compound	space group	case	functional	result
orthorhombic Ga3Al2As3Sb2	No. 44	-	HSE06 hybrid DFT	calculated widest band gap in the vicinity of the Fermi level 1.054 eV; calculated ε(lowest unoccupied) − ε(highest occupied) 1.054 eV
TiNi5Cu2	I4/mmm	(100) surface, 9.0 Å film	DFT (PBEsol)	work function Φ 4.73 eV